According to ωB97M-V/SMD//B3LYP-D4, Si-Ge bond breaking by H2O in the water-solvated SiF₃-GeH₃ cluster model of SiGe (neat H₂O, associative path, 3 added explicit H₂O) (remark: this method missed its lab check) has an E_el(product complex) − E_el(separated reactants) of -107.0 kJ/mol.
According to ωB97M-V/SMD//B3LYP-D4, the aqueous cleavage of the Si-N bond of SiF2-NH in the ring SiF2NH(SiH2NH) (a cluster model of silicon nitride) by water (3 further explicit waters, in pure water, associative path) (remark: this method missed its lab check) has an E_el(product complex) − E_el(separated reactants) of -183.0 kJ/mol.